Simulation summary

| crystal | symmetry | functional | result |
|---|---|---|---|
| CuNi₂VTi₄ | P4/mmm, #123 | r²SCAN | density 6.24 g/cm³; energy above competing phases 52 meV/atom; cohesive energy 4.77 eV/atom; states at Fermi level 0.99 per eV per atom |
| IrIn₆O₁₂ | R-3, #148 | r²SCAN | density 7.66 g/cm³; energy above competing phases 22 meV/atom; cohesive energy 4.52 eV/atom |
| MnV₃B₈ | P6/mmm, #191 | r²SCAN | density 5.20 g/cm³; energy above competing phases 35 meV/atom; cohesive energy 6.20 eV/atom; states at Fermi level 0.35 per eV per atom |
| Cr₂NiGeO₆ | R3, #146 | r²SCAN+U | density 5.72 g/cm³; energy above competing phases 30 meV/atom |